Simulation summary

In4PtSc (Cmcm, no. 63) was studied in r2SCAN meta-GGA, where its electrons per atom (filled shells, Sc 3d) equals 1.7, its band centre from the Fermi level (filled shells, Sc 3d) equals -1.93 eV, its electrons per atom (filled shells, Pt 5d) equals 9.0, its band centre from the Fermi level (filled shells, Pt 5d) equals -3.94 eV, its electrons per atom (filled shells, In 5s) equals 1.1 and its band centre from the Fermi level (filled shells, In 5s) equals -6.04 eV. TbLaNBr3 (C2/m, no. 12) was studied in r2SCAN+rVV10, where its electrons per atom (filled shells, N 2p) equals 4.0, its band centre from the valence band top (filled shells, N 2p) equals -1.02 eV, its electrons per atom (filled shells, Br 4p) equals 5.3 and its band centre from the valence band top (filled shells, Br 4p) equals -2.62 eV. Within r2SCAN+rVV10, InLiI2 (Pnma, no. 62) is found to have an electrons per atom (filled shells, In 5s) of 1.9, a band centre from the valence band top (filled shells, In 5s) of -3.08 eV, an electrons per atom (filled shells, In 5p) of 1.0, an electrons per atom (filled shells, I 5p) of 5.4 and a band centre from the valence band top (filled shells, I 5p) of -2.38 eV. LiCd3PS6 (Cc) was studied in r2SCAN meta-GGA, where its electrons per atom (filled shells, Cd 4d) equals 10, its band centre from the valence band top (filled shells, Cd 4d) equals -7.38 eV, its electrons per atom (filled shells, P 3p) equals 2.8, its electrons per atom (filled shells, S 3p) equals 4.9 and its band centre from the valence band top (filled shells, S 3p) equals -1.91 eV. EuNi2SiP (I4mm) was studied in r2SCAN meta-GGA, where its electrons per atom (filled shells, Eu 5d) equals 2.2, its electrons per atom (filled shells, Eu 4f) equals 6.7, its band centre from the Fermi level (filled shells, Eu 4f) equals -0.45 eV, its electrons per atom (filled shells, Ni 3d) equals 8.9, its band centre from the Fermi level (filled shells, Ni 3d) equals -2.21 eV and its electrons per atom (filled shells, Si 3p) equals 2.8. Within r2SCAN meta-GGA, InZnAu4Sr (I-4m2, no. 119) is found to have an electrons per atom (filled shells, Au 5d) of 9.8, a band centre from the Fermi level (filled shells, Au 5d) of -4.71 eV, an electrons per atom (filled shells, Zn 3d) of 10, a band centre from the Fermi level (filled shells, Zn 3d) of -7.71 eV, an electrons per atom (filled shells, In 5s) of 1.4 and a band centre from the Fermi level (filled shells, In 5s) of -6.30 eV. W3MnIr4 (I4/mmm) was studied in r2SCAN meta-GGA, where its electrons per atom (filled shells, W 5d) equals 4.9, its band centre from the Fermi level (filled shells, W 5d) equals -3.38 eV, its electrons per atom (filled shells, Mn 3d) equals 5.6, its band centre from the Fermi level (filled shells, Mn 3d) equals -2.65 eV, its electrons per atom (filled shells, Ir 5d) equals 7.9 and its band centre from the Fermi level (filled shells, Ir 5d) equals -3.73 eV. Within r2SCAN meta-GGA, ZrTaB3 (Cmcm) is found to have an electrons per atom (filled shells, Zr 4d) of 3.0, a band centre from the Fermi level (filled shells, Zr 4d) of -3.86 eV, an electrons per atom (filled shells, Ta 5d) of 3.9, a band centre from the Fermi level (filled shells, Ta 5d) of -3.31 eV, an electrons per atom (filled shells, B 2p) of 2.5 and a band centre from the Fermi level (filled shells, B 2p) of -4.80 eV. Within r2SCAN meta-GGA, Al3Pd12Sb (P4/mmm, no. 123) is found to have an electrons per atom (filled shells, Pd 4d) of 9.3, a band centre from the Fermi level (filled shells, Pd 4d) of -2.85 eV, an electrons per atom (filled shells, Al 3p) of 1.9, a band centre from the Fermi level (filled shells, Al 3p) of -3.90 eV, an electrons per atom (filled shells, Sb 5s) of 1.6 and a band centre from the Fermi level (filled shells, Sb 5s) of -9.76 eV. Ga4ZnAu3La2 (P-4m2, no. 115) was studied in r2SCAN meta-GGA, where its electrons per atom (filled shells, Zn 3d) equals 9.9, its band centre from the Fermi level (filled shells, Zn 3d) equals -7.40 eV, its electrons per atom (filled shells, Ga 4s) equals 1.3, its band centre from the Fermi level (filled shells, Ga 4s) equals -6.49 eV, its electrons per atom (filled shells, Ga 4p) equals 2.4 and its band centre from the Fermi level (filled shells, Ga 4p) equals -2.88 eV. Within r2SCAN+rVV10, C20H18Br4Cl2I2N2O2 (P-1, no. 2) is found to have an electrons per atom (filled shells, C 2p) of 2.5, a band centre from the valence band top (filled shells, C 2p) of -5.62 eV, an electrons per atom (filled shells, H 1s) of 0.6, a band centre from the valence band top (filled shells, H 1s) of -5.87 eV, an electrons per atom (filled shells, O 2p) of 4.5 and a band centre from the valence band top (filled shells, O 2p) of -4.09 eV. TaSe2S (Cmcm, no. 63) was studied in r2SCAN+rVV10, where its electrons per atom (filled shells, Ta 5d) equals 3.8, its electrons per atom (filled shells, Se 4p) equals 4.2, its band centre from the Fermi level (filled shells, Se 4p) equals -2.90 eV, its electrons per atom (filled shells, S 3p) equals 4.4 and its band centre from the Fermi level (filled shells, S 3p) equals -2.87 eV. Au6Pd5Mg (Cmmm, no. 65) was studied in r2SCAN meta-GGA, where its electrons per atom (filled shells, Pd 4d) equals 9.5, its band centre from the Fermi level (filled shells, Pd 4d) equals -2.19 eV, its electrons per atom (filled shells, Au 5d) equals 9.7 and its band centre from the Fermi level (filled shells, Au 5d) equals -4.28 eV. AlIn3Ba (I4mm, no. 107) was studied in r2SCAN meta-GGA, where its electrons per atom (filled shells, Al 3p) equals 2.4 and its band centre from the Fermi level (filled shells, Al 3p) equals -2.94 eV. La6Ge3I5 (C2/m, no. 12) was studied in r2SCAN+rVV10, where its electrons per atom (filled shells, Ge 4p) equals 3.1, its band centre from the Fermi level (filled shells, Ge 4p) equals -1.30 eV, its electrons per atom (filled shells, I 5p) equals 5.2 and its band centre from the Fermi level (filled shells, I 5p) equals -4.20 eV. Ga2PdSc (Pnma, no. 62) was studied in r2SCAN meta-GGA, where its electrons per atom (filled shells, Sc 3d) equals 1.8, its band centre from the Fermi level (filled shells, Sc 3d) equals -1.94 eV, its electrons per atom (filled shells, Pd 4d) equals 9.3, its band centre from the Fermi level (filled shells, Pd 4d) equals -3.46 eV, its electrons per atom (filled shells, Ga 4s) equals 1.1 and its band centre from the Fermi level (filled shells, Ga 4s) equals -6.80 eV. Tl2RbBSe3 (P21/m, no. 11) was studied in r2SCAN+rVV10, where its electrons per atom (filled shells, Rb 4p) equals 6.0, its band centre from the valence band top (filled shells, Rb 4p) equals -11.09 eV, its electrons per atom (filled shells, Tl 6s) equals 1.8, its band centre from the valence band top (filled shells, Tl 6s) equals -4.76 eV, its electrons per atom (filled shells, Tl 6p) equals 1.0 and its electrons per atom (filled shells, B 2p) equals 2.3. Within r2SCAN+U, PuBrF2 (Cmcm, no. 63) is found to have an electrons per atom (filled shells, Pu 6d) of 1.0, a band centre from the valence band top (filled shells, Pu 6d) of -5.22 eV, an electrons per atom (filled shells, Pu 5f) of 5.2, a band centre from the valence band top (filled shells, Pu 5f) of -1.26 eV, an electrons per atom (filled shells, Br 4p) of 5.3 and a band centre from the valence band top (filled shells, Br 4p) of -2.67 eV. InPd8Si2 (C2/m, no. 12) was studied in r2SCAN meta-GGA, where its electrons per atom (filled shells, Pd 4d) equals 9.3, its band centre from the Fermi level (filled shells, Pd 4d) equals -3.06 eV, its electrons per atom (filled shells, In 5s) equals 1.2, its band centre from the Fermi level (filled shells, In 5s) equals -6.18 eV, its electrons per atom (filled shells, In 5p) equals 2.0 and its band centre from the Fermi level (filled shells, In 5p) equals -3.39 eV. Within r2SCAN meta-GGA, FrAmSe2O8 (P-1, no. 2) is found to have an electrons per atom (filled shells, O 2p) of 4.8 and a band centre from the valence band top (filled shells, O 2p) of -3.96 eV. Within r2SCAN meta-GGA, Au3In2Ge (Cmc21) is found to have an electrons per atom (filled shells, Ge 4s) of 1.7, a band centre from the Fermi level (filled shells, Ge 4s) of -8.25 eV, an electrons per atom (filled shells, Ge 4p) of 2.7 and a band centre from the Fermi level (filled shells, Ge 4p) of -3.83 eV. Al4Cu2Sc3 (C2/m, no. 12) was studied in r2SCAN meta-GGA, where its electrons per atom (filled shells, Sc 3d) equals 1.9, its band centre from the Fermi level (filled shells, Sc 3d) equals -1.78 eV, its electrons per atom (filled shells, Cu 3d) equals 9.7, its band centre from the Fermi level (filled shells, Cu 3d) equals -3.36 eV, its electrons per atom (filled shells, Al 3p) equals 2.6 and its band centre from the Fermi level (filled shells, Al 3p) equals -2.69 eV. SrPdAuZn (R3m) was studied in r2SCAN meta-GGA, where its electrons per atom (filled shells, Pd 4d) equals 9.7, its band centre from the Fermi level (filled shells, Pd 4d) equals -2.74 eV, its electrons per atom (filled shells, Au 5d) equals 9.8, its band centre from the Fermi level (filled shells, Au 5d) equals -4.78 eV, its electrons per atom (filled shells, Zn 3d) equals 10 and its band centre from the Fermi level (filled shells, Zn 3d) equals -7.40 eV. Within r2SCAN meta-GGA, MnHfAs2 (P-6m2, no. 187) is found to have an electrons per atom (filled shells, Hf 5d) of 3.0, an electrons per atom (filled shells, Mn 3d) of 5.5, a band centre from the Fermi level (filled shells, Mn 3d) of -3.68 eV, an electrons per atom (filled shells, As 4s) of 1.6, a band centre from the Fermi level (filled shells, As 4s) of -11.82 eV and an electrons per atom (filled shells, As 4p) of 3.9.